DFT results

Formula & Space group & System & Functional & Remark & out-of-plane strain ε⊥ for the (001) orientation [%] \\
\hline
hafnium germanide Hf2Ge & I4/mcm & (001) biaxial strain, ε = +1.2% & DFT (PBEsol) & - & -0.621 \\
ScAlN2 & P-4m2 & -1% biaxial strain in the (001) plane & DFT (PBEsol) & - & 1.228 \\
gallium aluminum nitride GaAlN2 & P4/mmm & (001) biaxial strain, ε = +2.4% & DFT (PBEsol) & - & -1.921 \\
L10 AuCu & P4/mmm & +1% biaxial strain in the (001) plane & DFT (PBEsol) & - & -1.574 \\
argutite (GeO2) & - & (001) biaxial strain, ε = +0.75% & DFT (PBEsol) & - & -0.457 \\
CsCl-type YZn & - & (001) biaxial strain, ε = +1% & DFT (PBEsol) & doubtful & -1.021 \\
barium copper sulfide BaCu2S2 & I4/mmm & (001) biaxial strain, ε = +1.5% & DFT (PBEsol) & doubtful & -1.074 \\